Formula & Space group & Functional & Conduction-band effective mass [m_0] \\
\hline
CsK2AsO4 & I-42m & WC & 0.43 \\